Calculations on Rb2MnI6 (P-3m1) with PBE yield a magnetic moment of 0.0 Bohr magnetons per atom.

Calculations on MnCrAs (R-3m) with r2SCAN yield a magnetic moment of 0.0 Bohr magnetons per atom.

With r2SCAN, we obtain for Rh3Mo (Pm-3m) a magnetic moment of 0.0 Bohr magnetons per atom.

Calculations on MnAgRbO3 (P21/m) with r2SCAN+U yield a magnetic moment of 0.0 Bohr magnetons per atom.

With r2SCAN, we obtain for Sr5CaPb3 (Imm2) a magnetic moment of 0.0 Bohr magnetons per atom.

With r2SCAN, we obtain for CrMn3Co2O8 (R-3m) a magnetic moment of 0.6 Bohr magnetons per atom.

Calculations on lithium hexafluoroaurate (LiAuF6) (R-3) with r2SCAN+rVV10 yield a magnetic moment of 0.0 Bohr magnetons per atom.

Calculations on scheelite-type lutetium orthovanadate with r2SCAN yield a magnetic moment of 0.0 Bohr magnetons per atom.

Calculations on Ca3S2Br2 (R-3m) with r2SCAN+rVV10 yield a magnetic moment of 0.0 Bohr magnetons per atom.

Calculations on potassium chromate (K2CrO4) (Fd-3m) with r2SCAN+U yield a magnetic moment of 0.0 Bohr magnetons per atom.

With r2SCAN+U+rVV10, we obtain for NiK2BrCl4 (P4/mmm) a magnetic moment of 0.1 Bohr magnetons per atom.

Calculations on MoTiAs4 (Cm) with PBE yield a magnetic moment of 0.0 Bohr magnetons per atom.